Computed values

Formula & Symmetry & System & Functional & Remark & Result & expt. \\
\hline
Cr(111) surface & No. 229 & thickness t = 9.9 Å & MEAM (force field) & - & surface energy 2.45 J m-2 & Cr (Im-3m): mean surface energy 2.3 J/m² (at the melting point) \\
CdGeN2 & No. 160 & - & r2SCAN & doubtful & density of states within about 0.4 eV of the Fermi energy 0.097 states/eV per atom & - \\
ScGaN2 & P3m1 & (11-20) surface, 5.0 Å film & PBEsol & - & electron affinity χ 2.91 eV & - \\
ordered ZnS0.4Te0.6 & No. 160 & - & AM05 & - & average electron effective mass 0.12 m0 & - \\
hexagonal GaP(11-20) surface & - & thickness t = 3.8 Å & RPBE+D3 & doubtful: it includes the strain energy of another functional's geometry & surface energy 0.74 J m-2 & GaP (F-43m): surface energy 2.6 J/m² (single crystal, (100) face, indentation bend fracture) \\
CoFe & - & (110) film, about 8 Å thick, with Al for the outermost Fe & PBEsol & - & density of states within about 0.2 eV of the Fermi energy 0.649 states/eV per atom; near-E_F spin polarization -11.67 %; largest atomic spin magnetic moment 2.609 Bohr magnetons & - \\
ZrVP(100) surface & No. 62 & thickness t = 6.6 Å & PBEsol & - & average nearest-neighbour interatomic distance 2.473 Å; distance between the top and bottom atomic planes of the slab 6.168 Å; minimum interatomic distance 2.372 Å & - \\
ordered Ta0.2Nb0.8N & No. 187 & - & r2SCAN & - & unit-cell parameter a 2.949 Å; c-axis lattice parameter 14.39 Å & - \\
moganite (SiO2) & No. 15 & (001) surface plane, thickness t = 3.4 Å & BKS (force field) & doubtful & surface energy 1.89 J m-2 & SiO2 (amorphous): mean surface energy 0.26 J/m² (296 K, total surface energy (enthalpy), heat of solution) \\
CuAsN2(110) surface & No. 122 & thickness t = 9.6 Å & SCAN & doubtful: it includes the strain energy of another functional's geometry & surface energy 0.94 J m-2 & - \\
Fe4Sb3AsS4 & No. 1 & - & PET-OMat-S (machine-learned potential) & - & transverse acoustic velocity v_T in polycrystalline form 3.572 km s⁻¹; Debye temperature from elastic constants 467.6 K & - \\
hexagonal MoTe2 & - & point defect W_Mo, (0001)-oriented, in-plane biaxial strain of +2%, 1 of 8 sites doped & HSE06@PBE & - & computed width of the largest electronic gap close to E_F 1.014 eV; computed HOMO-LUMO gap 1.014 eV & undoped MoTe2 (2H, P63/mmc): band gap 1.0 eV (indirect, bulk) \\